Simulation summary

1. NiCu3 (P4/mmm, no. 123): DFT (PBEsol) density of states within about 0.2 eV of the Fermi energy 0.560 states/eV per atom, mean magnitude of the group velocity on the Fermi surface 4.994 10⁵ m/s, direction-averaged ωp 6.425 eV, intraband plasma energy for polarisation parallel to the basal plane 6.448 eV, c-axis Drude plasma frequency 6.379 eV, orientationally averaged ρλ figure of merit 7.024 10⁻¹⁶ Ω m²
2. nickeline (NiAs) (P63/mmc), -0.75% uniaxial strain along [0001]: optB88-vdW density of states within about 0.2 eV of the Fermi energy 0.617 states/eV per atom, mean magnitude of the group velocity on the Fermi surface 5.444 10⁵ m/s, strain energy 0.449 meV atom⁻¹, tension-positive uniaxial stress -1.270 GPa
3. rock-salt LaS (Fm-3m, no. 225), +2% (001) biaxial strain, out-of-plane dimension fixed: r2SCAN meta-GGA density of states within about 0.2 eV of the Fermi energy 0.592 states/eV per atom, mean magnitude of the group velocity on the Fermi surface 6.803 10⁵ m/s, direction-averaged ωp 5.616 eV, intraband plasma energy for polarisation parallel to the basal plane 5.539 eV, c-axis Drude plasma frequency 5.765 eV, orientationally averaged ρλ figure of merit 11.69 10⁻¹⁶ Ω m²
4. CsCl-type ScCu: DFT (PBEsol) density of states within about 0.2 eV of the Fermi energy 0.670 states/eV per atom, mean magnitude of the group velocity on the Fermi surface 4.945 10⁵ m/s, direction-averaged ωp 5.246 eV, orientationally averaged ρλ figure of merit 9.513 10⁻¹⁶ Ω m²
5. rock-salt ScN: DFT (PBEsol) density of states within about 0.2 eV of the Fermi energy 0.031 states/eV per atom, Hill-averaged shear modulus GH 166.3 GPa, VRH Young's modulus 396.4 GPa, elastic stiffness c11 429.4 GPa, elastic stiffness c12 106.4 GPa, elastic stiffness c44 169.7 GPa
6. HfZrCAs (P4/mmm, no. 123): r2SCAN meta-GGA density of states within about 0.2 eV of the Fermi energy 0.304 states/eV per atom, mean magnitude of the group velocity on the Fermi surface 7.767 10⁵ m/s, Hill-averaged shear modulus GH 109.6 GPa, VRH Young's modulus 269.6 GPa, elastic stiffness c11 309.3 GPa, elastic stiffness c12 132.1 GPa
7. Ti4CN2 (I4/mmm), on the lattice of Hf4CN2: DFT (PBEsol) density of states within about 0.2 eV of the Fermi energy 0.731 states/eV per atom
8. 3R-CaSi2 (R-3m): DFT (PBEsol) density of states within about 0.2 eV of the Fermi energy 0.286 states/eV per atom, mean magnitude of the group velocity on the Fermi surface 4.050 10⁵ m/s, Hill-averaged shear modulus GH 48.02 GPa, VRH Young's modulus 115.7 GPa, elastic stiffness c11 134.2 GPa, elastic stiffness c12 41.00 GPa
9. NbCo2Al (P4/mmm, no. 123): r2SCAN meta-GGA density of states within about 0.2 eV of the Fermi energy 0.650 states/eV per atom, mean magnitude of the group velocity on the Fermi surface 4.268 10⁵ m/s
10. hcp Tl: rSCAN density of states within about 0.2 eV of the Fermi energy 0.424 states/eV per atom, mean magnitude of the group velocity on the Fermi surface 11.34 10⁵ m/s
11. HfZrSiN3 (I4mm): DFT (PBE) density of states within about 0.2 eV of the Fermi energy 0.132 states/eV per atom
12. Pt2Cu3 (P-3m1, no. 164): DFT (PBE) (remark: doubtful) density of states within about 0.2 eV of the Fermi energy 0.708 states/eV per atom
13. RuIrAgMo (P3m1, no. 156), same cell size and shape as RuIrAgCu: r2SCAN meta-GGA density of states within about 0.2 eV of the Fermi energy 0.677 states/eV per atom, mean magnitude of the group velocity on the Fermi surface 5.207 10⁵ m/s, direction-averaged ωp 6.444 eV, intraband plasma energy for polarisation parallel to the basal plane 7.190 eV, c-axis Drude plasma frequency 4.602 eV, orientationally averaged ρλ figure of merit 7.455 10⁻¹⁶ Ω m²
14. Hf2NbC2N (P3m1, no. 156): r2SCAN meta-GGA density of states within about 0.2 eV of the Fermi energy 0.247 states/eV per atom, Hill-averaged shear modulus GH 190.1 GPa, VRH Young's modulus 461.7 GPa, elastic stiffness c11 518.0 GPa, elastic stiffness c12 138.8 GPa, elastic stiffness c13 153.6 GPa
15. Zr (Fm-3m, no. 225): DFT-LDA density of states within about 0.2 eV of the Fermi energy 1.373 states/eV per atom, mean magnitude of the group velocity on the Fermi surface 5.288 10⁵ m/s, direction-averaged ωp 7.129 eV, orientationally averaged ρλ figure of merit 5.555 10⁻¹⁶ Ω m²
16. AgTi (I41/amd, no. 141): optB88-vdW density of states within about 0.2 eV of the Fermi energy 0.958 states/eV per atom, mean magnitude of the group velocity on the Fermi surface 2.737 10⁵ m/s, spin polarization around the Fermi energy 41.30 %, maximum atom-resolved spin moment 1.089 Bohr magnetons
17. CrPb2 (P6222, no. 180): r2SCAN meta-GGA density of states within about 0.2 eV of the Fermi energy 0.501 states/eV per atom, spin polarization around the Fermi energy 7.92 %, maximum atom-resolved spin moment 4.129 Bohr magnetons
18. CsCl-type RhY: DFT (PBEsol) density of states within about 0.2 eV of the Fermi energy 0.525 states/eV per atom, mean magnitude of the group velocity on the Fermi surface 4.881 10⁵ m/s, Hill-averaged shear modulus GH 37.92 GPa, VRH Young's modulus 103.0 GPa, elastic stiffness c11 166.7 GPa, elastic stiffness c12 98.80 GPa
19. Cu2RhPt (I4/mmm): r2SCAN meta-GGA density of states within about 0.2 eV of the Fermi energy 1.439 states/eV per atom, mean magnitude of the group velocity on the Fermi surface 2.508 10⁵ m/s, Hill-averaged shear modulus GH 56.95 GPa, VRH Young's modulus 156.8 GPa, elastic stiffness c11 279.1 GPa, elastic stiffness c12 181.0 GPa
20. TaMo3 (Cmmm, no. 65): r2SCAN meta-GGA density of states within about 0.2 eV of the Fermi energy 0.425 states/eV per atom, mean magnitude of the group velocity on the Fermi surface 7.241 10⁵ m/s
21. Mo2CGe (P63/mmc, no. 194), same cell size and shape as Ti2CGe: DFT (PBEsol) density of states within about 0.2 eV of the Fermi energy 0.562 states/eV per atom
22. TiTaRhAl (P4mm, no. 99): LDA+SOC density of states within about 0.2 eV of the Fermi energy 0.648 states/eV per atom, mean magnitude of the group velocity on the Fermi surface 2.883 10⁵ m/s
23. HfTaC2 (P-3m1, no. 164): r2SCAN meta-GGA density of states within about 0.2 eV of the Fermi energy 0.260 states/eV per atom, mean magnitude of the group velocity on the Fermi surface 6.733 10⁵ m/s, direction-averaged ωp 5.146 eV, intraband plasma energy for polarisation parallel to the basal plane 4.994 eV, c-axis Drude plasma frequency 5.439 eV, orientationally averaged ρλ figure of merit 13.01 10⁻¹⁶ Ω m²
24. TiHfC2 (P4/mmm, no. 123): DFT (PBEsol) density of states within about 0.2 eV of the Fermi energy 0.151 states/eV per atom, mean magnitude of the group velocity on the Fermi surface 5.286 10⁵ m/s, Hill-averaged shear modulus GH 186.7 GPa, VRH Young's modulus 450.2 GPa, elastic stiffness c11 495.9 GPa, elastic stiffness c12 159.2 GPa